DFT results

monoclinic TiAs2O7 (space group C2/c) / r2SCAN+rVV10 / magnetization M: 0.00 μB/atom
orthorhombic Cd2ZnTe2Se (space group Cmc2_1) / HSE06+D3 / magnetization M: 0.00 μB/atom
monoclinic In7SbSi8O28 (space group C2) / r2SCANh / magnetization M: 0.00 μB/atom
monoclinic Ag8Mg3Ga4WF28 (space group Pm) / r2SCAN / magnetization M: 0.00 μB/atom
AgZn2InTe4 (space group I-42m) / HSEsol / magnetization M: 0.00 μB/atom
chalcopyrite ZnGeAs2 (space group I-42d) / HSE06+D3 / magnetization M: 0.00 μB/atom
rhombohedral InAsO3 (space group R3m) / HSE06 / magnetization M: 0.00 μB/atom
monoclinic Cd2Si2AsP3 (space group C2) / r2SCAN+rVV10 / magnetization M: 0.00 μB/atom
triclinic Y3W(PO4)4 (space group P1) / r2SCAN (remark: the magnetic order is undecided) / magnetization M: 0.12 μB/atom
BaHf4N6 (space group Cmcm) / r2SCANh / magnetization M: 0.00 μB/atom
Gd3Cu2ZnSb4 (space group I-42d) / r2SCAN (remark: the magnetic order is undecided) / magnetization M: 0.75 μB/atom
orthorhombic ScPtSi (space group Pnma) / r2SCAN / magnetization M: 0.00 μB/atom